Calculated properties

SiHN(CH₃)₂ bound to the silicon-terminated (10-11) face of hexagonal-phase MoSi₂
functional: rev-vdW-DF2
nearest surface Si distance from adsorbate N: 1.94 angstrom
nearest surface Mo distance from adsorbate Si: 2.58 angstrom
nearest-neighbor distance from adsorbate Si to surface Si: 2.65 angstrom
C–N bond length in the adsorbate: 1.49 angstrom
N–Si bond length in the adsorbate: 1.99 angstrom
Si–H bond length in the adsorbate: 1.50 angstrom

clean (110) surface of tungsten, reaction MoOF4 → MoOF3* + F*, 1.13 nm² supercell
functional: optB88-vdW//r2SCAN+rVV10
remark: r2SCAN+rVV10 missed its lab check on barriers; a lower path may exist; other bonds change too; the adsorbed molecule has a nearly broken bond
surface reaction barrier starting from the adsorbed state: 0.06 eV

amorphous SiBCN with 8 at.% H (Si₂₈B₂₄N₅₄C₈H₁₀ model), reaction Si-C + H2 → Si-H + H-C of one molecule with one Si-C bond, one typical bond, r = 1.9 Å, θ(Si–C–X) = 95°/115°/130°, nearest neighbors of attacked Si: 2 N and 2 C, of leaving C: 2 B and 2 Si
functional: rev-vdW-DF2 on r2SCAN+rVV10 geometries
remark: the same calculation in r2SCAN+rVV10 missed its lab check on reaction energies; the glass is a bond-switching model; this glass's gap and easiest reactions may be those of defects
energy change on reaction, starting from the free gas and the gas-free glass (negative when favoured): 1.53 eV

gas-phase dissociative ionization e⁻ + ZnMe(NEtMe) → Zn(NEtMe)⁺ + CH3 + 2 e⁻
functional: CCSD(T)//ωB97X-D3(BJ)
remark: not checked against measurements
thermodynamic energy threshold E_thr at 0 K: 10.64 eV

aqueous cleavage of the Si-N bond of SiCl(OH)2-NHSiH3 (a cluster model of nitride with leftover Cl) by HF2⁻, 3 further explicit waters, etchant at 1 mol/L
functional: r2SCAN-D4/SMD//B3LYP-D4
remark: this method missed its lab check
G(reactant complex) − G(separated reactants) at 25 °C: -0.8 kJ mol⁻¹
Gibbs free energy of the product complex relative to the separated reactants at 25 °C: -57.0 kJ mol⁻¹

clean CoSi₂(111) with the surface stacking sequence Si/Co/Si, surface Si atom (bonded to 3 Co, and to S of the adsorbate; 0.2 Å above the adsorbate-free surface's top heavy atom) beside adsorbed atomic S, surface concentration Γ = 0.91 nm⁻²
functional: r2SCAN ΔSCF on r2SCAN+rVV10 geometries
remark: its lab check passed, but had no case like this; a bond of the surface opens
binding energy of the Si 2p3/2 photoemission line (zero at the Fermi level, calibrated using one measured line): 99.26 eV
XPS chemical shift of Si 2p3/2 from the substrate component: -0.13 eV
initial-state contribution to the Si 2p3/2 core-level shift relative to the substrate peak: 0.10 eV
final-state term of ΔE_B(Si 2p3/2) relative to the substrate peak: -0.23 eV

electron-attachment-induced fragmentation of vapor-phase SiHCl into SiCl⁻ and neutral H
functional: r2SCAN-D4//ωB97X-D3(BJ)
remark: not checked against measurements
thermodynamic energy threshold E_thr at 0 K: 1.59 eV

CHOH on a ScSi(010) surface terminated by both Sc and Si atoms (indexed with c < a < b)
functional: r2SCAN+rVV10//rev-vdW-DF2
remark: the same calculation in rev-vdW-DF2 missed its lab check
E_f [CH₄(g)/H₂O(g)/H₂(g) reference]: 1.81 eV

gas-phase reaction InF3 → InF2 + F
functional: ωB97M-V//PBE0-D3(BJ)
remark: not checked against measurements
bond dissociation enthalpy, ΔH_298: 425.8 kJ mol⁻¹
Gibbs free energy change of the reaction at 298 K and 1 bar: 384 kJ mol⁻¹
Gibbs free energy change of the reaction at 500 K and 1 bar: 355 kJ mol⁻¹
Gibbs free energy change of the reaction at 700 K and 1 bar: 326 kJ mol⁻¹

low-density amorphous InGaZnO₄ (5.53 g/cm³), In atom (bonded to 5 O and 1 H; to 6 O without the defect; 2.15 Å from the defect) at an O vacancy holding one H (charge +1; as H on metal; the missing O was bonded to 1 In and 2 Ga; nearest metals Ga at 1.7 Å, In at 2.2 Å, Ga at 2.5 Å, Zn at 3.0 Å and Ga at 3.5 Å)
functional: r2SCAN
remark: such values missed their lab check, which had only other elements; a learned potential made the glass
¹¹⁵In NMR quadrupolar coupling parameter C_Q: 220 MHz
η_Q: 0.37

Ti substituting for Al at the Σ5 (310)[001] symmetric tilt grain boundary in L12 Al3Sc, 0.95 solute atoms per nm²
functional: PBEsol
remark: not checked against measurements
segregation energy from the same sort of site in bulk Al₃Sc (negative if bound) at the most stable site: -1.42 eV

adsorbed CHC on the (111) surface of platinum, surface cell area 1.29 nm²
functional: rev-vdW-DF2
mean energy of formation per adsorbate from CH₄(g) and H₂(g) at 0.8 per nm²: 2.92 eV

wurtzite GaN in P63mc, Hf on Ga's site
functional: HSE06
closest hafnium–nitrogen distance, charge state +1: 2.02 angstrom
Hf displacement from the ideal lattice site, charge state +1: 0.04 angstrom

m-phase HfO₂ (P21/c) with a silicon content of 6.25% of all cations, lattice-matched to the polar phase's (001) plane under -2% biaxial strain, own minimum-energy orientation, cation disorder from a single Hf₃₀Si₂O₆₄ SQS
functional: HSE06 on r2SCAN+rVV10 geometries
remark: not checked against measurements
energy referenced to the polar Pca21 film: -53.8 meV per formula unit

amorphous 2:1:1 indium-gallium-zinc oxide, O atom (of a hydroxyl; neighbours Zn at 2.02 Å (which has 4 O), Zn at 2.09 Å (5 O), In at 2.17 Å (6 O); H at 0.996 Å; 1.0 Å from the defect) at interstitial H (charge +1; as a hydroxyl; nearest metals Zn at 2.4 Å, In at 2.6 Å, Zn at 2.6 Å, Ga at 2.7 Å and In at 2.8 Å), broadening = 1 eV, energy calibrated to expt. ZnO peak
functional: LAK with a full core hole on r2SCAN geometries
remark: such values missed their lab check; a learned potential made the glass; includes a lasting rearrangement of the glass
O K-edge XANES onset energy at σ = 0.25 Mb: 533.52 eV
E_centroid (O K-edge XAS, 528–548 eV): 539.68 eV
E_peak (O K-edge XAS, peak 1 of 2): 535.5 eV
E_peak (O K-edge XAS, 2nd of 2 peaks): 539.0 eV

reaction Ru(chd)(CO)3* → Ru(CO)3* + chd* on Ru(0001) precovered with 1.3 chd per nm², 1.59 nm² cell, chd: 1,3-cyclohexadiene
functional: harmonic transition-state theory on RPBE//rev-vdW-DF2
remark: the search may have missed a lower arrangement of the layer; may be too fast, as any rise to the separated fragments isn't counted
log10 of the rate constant of the forward reaction in s⁻¹ at 200 °C: -1.0
log10 of the rate constant of the forward reaction in s⁻¹ at 300 °C: 1.7
log10 of the rate constant of the forward reaction in s⁻¹ at 400 °C: 3.7
log10 of the reactive sticking coefficient at 300 °C, neglecting site blocking by the layer: -11.8